Computed values

| Compound | Symmetry | System | Method | Remark | Result |
|---|---|---|---|---|---|
| Bi$_2$CaO$_6$ | P$\bar{3}$1m | (11$\bar{2}$0) facet, 5.5 Å thick film | r2SCAN | - | electron affinity 6.28 eV |
| Sc3ZrO6 | P21/m | neutral O vacancy (site 4 of 6), 40-atom cell, from the pure elements | r2SCAN+rVV10 | - | formation energy 6.54 eV |
| Cu$_8$P | I4/mmm | neutral P on the Cu site (PCu) (next to 10 Cu and 2 P), 27-atom supercell, P-rich conditions | vdW-DF | doubtful: it includes the strain energy of another functional's geometry | formation energy 1.04 eV |
| YMg$_2$Sr | P4/mmm | (110) facet, 8.4 Å thick film | optB88-vdW | - | work function 2.13 eV |